Simulation summary

* Al/Sc-terminated Al3Sc(111) with one Sc atom 2.6 Å below the surface replaced by Mg: BEEF-vdW on rescaled rev-vdW-DF2 geometries (remark: the same calculation in rev-vdW-DF2 missed its lab check on pure metals) Mg_Sc defect formation energy with chemical potentials from solid Mg and solid Sc 1.77 eV, solute segregation energy (zero at the corresponding site 4.9 Å deep, negative where this site is more stable) -0.38 eV
* interstitially dissolved B at the (103)[010] symmetric tilt boundary in C11b WSi2, area per solute atom of 1.00 nm²: PBEsol (remark: not checked against measurements) minimum segregation energy over all sites, referenced to an interstitial site in bulk WSi2 (negative = attractive) -1.79 eV
* Al(N(CH3)2)2(Me-amd)* → Al(N(CH3)2)2* + Me-amd* on the Al/Rh-terminated RhAl(110) surface, Me-amd: N,N'-dimethylacetamidinate: RPBE//rev-vdW-DF2 (remark: this method puts whole depositions too far uphill) ΔE of reaction with adsorbates at infinite separation -0.32 eV
* hydroxylated ZrO2(-111) in the monoclinic phase, with 4.5 bridging OH/nm², reaction MoCl5 → MoCl4* + Cl*, 1.33 nm² surface unit cell: r2SCAN+rVV10 (remark: an unconfirmed saddle; other bonds change too; the saddle may be that of another motion) dTS(Mo–O) of the bond formed in the reaction 1.71 Å, dTS(Cl–Zr) of the bond formed in the reaction 2.54 Å, Mo–Cl separation at the saddle point for the bond that breaks 3.56 Å, lower limit of the transition-state imaginary frequency 25 1/cm
* adsorbed Mo(CH3NCH2) on Mo(321): r2SCAN+rVV10//rev-vdW-DF2 (remark: the same calculation in rev-vdW-DF2 missed its lab check) ΔE_form (ref. Mo(s), CH4(g), NH3(g), H2(g)) 1.07 eV
* gas-phase dissociative electron attachment e⁻ + AlMeF2 → AlF2⁻ + CH3: ωB97M-V//ωB97X-D3(BJ) (remark: not checked against measurements) thermochemical threshold at 0 K 1.65 eV
* 4H-SiC:Ga (P63mc, [Ga] = 1.0×10²¹ cm⁻³, 2.08% of C sites), neutral dopant in a periodic supercell, hexagonal site with 4 Si neighbors, undoped r2SCAN lattice parameters, 3m site symmetry, without SOC: LAK on r2SCAN geometries (remark: not checked against measurements; another form is close in energy, and other methods may prefer it; the valence band edge is ill-defined) computed mean energy of the lowest minority-spin Ga p level in the gap (above the valence band edge) 0.78 eV, computed bottom of the lowest minority-spin Ga p level in the gap (above the valence band edge) 0.75 eV, computed top of the lowest minority-spin Ga p level in the gap (above the valence band edge) 0.80 eV, filling of the lowest minority-spin Ga p level in the gap 100 %, share on Ga of the lowest minority-spin Ga p level in the gap 30 %
* diamond cubic silicon, C_{Si}, charge state 0, 1×10²⁰ defects per cm³: r2SCAN + T-matrix and Boltzmann transport (remark: this method missed its lab check) κL (300 K, defect mass perturbation only) 146 W/m-K, LTC at 300 K with the defect modelled solely by changes in interatomic force constants 125 W/m-K